K2SCl4 (space group I4/mmm) by r2SCAN+rVV10 -> field gradient Vzz (K) -0.35 ×10²¹ V/m², field gradient's asymmetry (K) 0.00, quadrupole coupling size (K) 0.512 MHz, highest NQR line (K) 0.256 MHz, field gradient Vzz (S) -49.8 ×10²¹ V/m², field gradient's asymmetry (S) 0.00
ThCr2Si2-type TlCo2S2 by r2SCAN meta-GGA -> field gradient Vzz (S) -0.53 ×10²¹ V/m², field gradient's asymmetry (S) 0.00, quadrupole coupling size (S) 0.894 MHz, highest NQR line (S) 0.447 MHz
Sc2Rh5B2P (space group P4/mbm) by r2SCAN meta-GGA -> field gradient Vzz (Sc) -2.44 ×10²¹ V/m², field gradient's asymmetry (Sc) 0.93, quadrupole coupling size (Sc) 13.0 MHz, highest NQR line (Sc) 2.52 MHz, field gradient Vzz (B) -0.52 ×10²¹ V/m², field gradient's asymmetry (B) 0.14
YAu2Ga4 (space group Pnma) by r2SCAN meta-GGA -> field gradient Vzz (Y) 3.59 ×10²¹ V/m², field gradient's asymmetry (Y) 0.42